[r²SCAN] CaMgAu2 in R-3m: field gradient Vzz (Ca) = -1.59 ×10²¹ V/m², field gradient's asymmetry (Ca) = 0.00, quadrupole coupling size (Ca) = 1.57 MHz, highest NQR line (Ca) = 0.336 MHz, field gradient Vzz (Mg) = 2.21 ×10²¹ V/m², field gradient's asymmetry (Mg) = 0.00
[r²SCAN] Mn3Ni12Ag in P4/mmm: resistivity times mean free path along worst axis = 14.4 ×10⁻¹⁶ Ω m², spin polarisation of current = 55 %
[r²SCAN] V2RhPt5 in Pbam: states at Fermi level with spin-orbit coupling = 0.94 per eV per atom, cohesive energy with spin-orbit coupling = 5.54 eV/atom
[r²SCAN] Ta3CAs in Cmcm: field gradient Vzz (C) = -1.21 ×10²¹ V/m², field gradient's asymmetry (C) = 0.03, field gradient Vzz (As) = -6.01 ×10²¹ V/m², field gradient's asymmetry (As) = 0.51, quadrupole coupling size (As) = 45.2 MHz, highest NQR line (As) = 23.6 MHz
[r²SCAN] Zn11In3 in Immm: states at the Fermi level = 0.33 per eV per atom
[r²SCAN] La2Au4ZnAl3 in P-4m2: bulk modulus = 101 GPa
[r²SCAN] Ca2Rh2In3Sn in Cm: plasma frequency = 4.47 eV, rms Fermi velocity = 5.98 ×10⁵ m/s, resistivity times mean free path = 15.4 ×10⁻¹⁶ Ω m², lowest plasma frequency = 3.42 eV, highest plasma frequency = 4.99 eV, resistivity times mean free path along best axis = 12.5 ×10⁻¹⁶ Ω m²
[HSE06] half-Heusler ThNiSn: calculated band gap = 0.6 eV
[r²SCAN] PtCrGeO6 in P4_2nm: mean Bader charge (Pt) = 1.78 e, mean Bader charge (Cr) = 2.07 e, mean Bader charge (Ge) = 2.57 e, mean Bader charge (O) = -1.07 e
[r²SCAN] Ba3Pd2Zn4 in C2/m: absorption of a small sphere in water (400 to 700 nm) = 30 μm²/μm³, absorption of a small sphere in water (700 to 1350 nm) = 7.0 μm²/μm³
[HSE06] CrP2S6 in R3: calculated gap of one spin = 3.23 eV
[r2SCAN+rVV10] CsCrNpS4 in P-1: site moments (Cr) = 2.03 μB, site moments (Np) = 3.52 μB
[r2SCAN+rVV10 shifted to the HSE06 gap] C8H6Cl2Cu2N4 in P2_1/c: calculated onset above band gap = 0.07 eV, onset of direct absorption at 10 per μm = 1.81 eV, direct absorption at 589 nm = 35 per μm, efficiency of an ideal solar cell 0.5 μm thick by direct absorption = 26.0 %
[r²SCAN] BaTiTeO6 in P-31c: mean Bader basin volume (Ba) = 25.8 Å³, mean Bader basin volume (Ti) = 6.9 Å³, mean Bader basin volume (Te) = 8.6 Å³, mean Bader basin volume (O) = 15.8 Å³
[r2SCAN+rVV10] PtRu2(NH3)10Cl10 in C2/m, 99Ru Mössbauer spectrum: isomer shift against Ru metal (Ru) = -0.45 mm/s, quadrupole coupling (Ru) = -1.78 mm/s, field gradient Vzz (Ru) = -23.0 ×10²¹ V/m², field gradient's asymmetry (Ru) = 0.33
[r²SCAN] Ni2TaSn in P63/mmc: resistivity times mean free path along worst axis = 16.7 ×10⁻¹⁶ Ω m²
[r2SCAN+rVV10] SrGdAgTe3 in Cmcm: volume = 31 Å³ per atom
[r²SCAN] MgHf2Rh4Sn in R-3m: magnetisation = 0.082 T, spin polarisation at Fermi level = -6 %
[r²SCAN] Ba4CaH10 in R-3m: mean Bader charge (Ba) = 1.47 e, mean Bader charge (Ca) = 1.55 e, mean Bader charge (H) = -0.74 e
[r²SCAN] YPd3In2 in Pnma: field gradient Vzz (Y) = -3.82 ×10²¹ V/m², field gradient's asymmetry (Y) = 0.85
[r²SCAN] ZrAg3 in Pmmn: mean Bader basin volume (Zr) = 14.7 Å³, mean Bader basin volume (Ag) = 19.5 Å³
[r2SCAN+rVV10] C24H20O4PRe in I-4: mean electron effective mass = 7.40 electron masses
[r2SCAN shifted to the HSE06 gap] Ca2BiHfO6 in R3: refractive index at long wavelengths = 2.72, electronic permittivity = 7.39, refractive index at 589 nm = 1.99, birefringence at long wavelengths = 0.021, birefringence at 589 nm = 0.129, onset of direct absorption at 1 per μm = 1.21 eV
[r2SCAN+rVV10] Sb2Se2S in R-3m: bulk over shear modulus = 1.60, longitudinal sound speed = 3.48 km/s, transverse sound speed = 2.03 km/s, mean sound speed = 2.25 km/s, Debye temperature = 226 K, minimum lattice thermal conductivity = 0.48 W/(m K)